DFT results

## monoclinic Mg₅GeBr₁₂ (C2/m, No. 12)
r²SCAN+rVV10 results
hole mass (at 5° from a): 2.0 m_e
hole mass (along b): 2.1 m_e
hole mass (at 5° from the normal to the ab plane): 12 m_e

## tetragonal Cr₅MoV₄ (P4/mmm, No. 123)
r2SCAN meta-GGA results
bulk modulus: 148 GPa